Simulation summary

## 4H-carborundum, carbon–aluminum complex (C_Si–Al_Si), 4H polytype, charge 0, spin 1/2, on the quasi-cubic site of Si and the quasi-cubic site of Si, about C1 symmetry, nucleus: Si with 4 C at 1.87 to 1.94 Å, 1.94 Å from the atom with the most spin
PBEsol on HSE06 geometries results
net spin on the atom (in its Voronoi cell): 0.009 electrons

## HfZrO4 (Pc), F on O's site next to Y on Zr's site, polar orthorhombic phase, Hf and Zr in alternate (001) planes, charge -1, spin 1/2, on the O site with 1 Hf and 2 Zr at a mean 2.11 Å, about C1 symmetry, nucleus: Zr with 6 O at 2.11 to 2.40 Å and 1 F at 2.19 Å, with the most spin
DD-PBE0 on HSE06 geometries results
remark: this charge is never the stable one
net spin on the atom (in its Voronoi cell): 0.457 electrons

## alpha-aluminum(III) oxide (R-3c, no. 167), yttrium–lanthanum complex (Y_Al–La_Al), charge -1, spin 1/2, about C1 symmetry, nucleus: Y with 7 O at 2.08 to 3.04 Å, part of the defect and with the most spin
PBEsol on HSE06 geometries results
net spin on the atom (in its Voronoi cell): 0.248 electrons

## monoclinic HfO2 (P21/c), vanadium (V, which isn't a vacancy) on Hf's site, charge +2, spin 1/2, about C1 symmetry, nucleus: Hf with 7 O at 2.02 to 2.25 Å, 2.2 Å from the atom with the most spin
r2SCAN on HSE06 geometries results
remark: a lower, rearranged state exists
net spin on the atom (in its Voronoi cell): -0.007 electrons